Task: estimate the DFT (r2SCAN) result for RbVO(P2O7) (P21/c).
Answer: electron density of states mass 19 m_e, effective density of conduction states at 300 K 2e+21 per cm³, distance to the next conduction band 0.00 eV, hole mass 8.0 m_e, hole density of states mass 7.0 m_e and effective density of valence states at 300 K 4.6e+20 per cm³

Q: What does DFT (r2SCAN) give for Sr3(BO3)2 (C2/m)?
A: The nearest neighbours (B–O) is 1.37 Å and the nearest neighbours (Sr–O) is 2.44 Å.